{"formula": "AlSCl", "sg": "R3m", "xc": "vdW-DF3-opt1", "calculated minimum direct energy gap [eV]": 3.726}
{"formula": "CrIr3", "sg": "Pm-3m", "case": "biaxially strained by -0.75% in the (110) plane", "xc": "PBEsol", "net magnetic moment μ [Bohr magnetons per atom]": 0.30}
{"formula": "LaY2InN", "sg": "P4/mmm", "xc": "LDA", "mean atomic volume [Å^3/atom]": 22.5}
{"formula": "MnAlSn", "sg": "I4mm", "xc": "HSE06", "calculated minimum direct energy gap [eV]": 1.989}
{"formula": "delafossite ScCuO2", "sg": "R-3m", "xc": "r2SCAN", "remark": "without LO-TO splitting", "top zone-centre optical mode [cm^-1]": 701}
{"formula": "SnGe3Si2N8", "sg": "R3m", "xc": "r2SCAN", "mean atomic volume [Å^3/atom]": 9.9}
{"formula": "V2Ru2PtAu3", "sg": "Fmmm", "xc": "r2SCAN", "remark": "doubtful: the cell and its end members may not have kept one structure", "E_mix (ref. VRuPt2 and VRuAu2, both P4/mmm) [meV/atom]": 26.13}
{"formula": "RhZn2Al", "sg": "I-4m2", "xc": "PBEsol", "c13 [GPa]": 103.4, "c33 [GPa]": 243.8, "c44 [GPa]": 85.37, "ħω_p (directional average) [eV]": 5.027, "intraband plasma energy for polarisation parallel to the basal plane [eV]": 5.347, "bare c-axis plasma frequency ω_p,c [eV]": 4.316}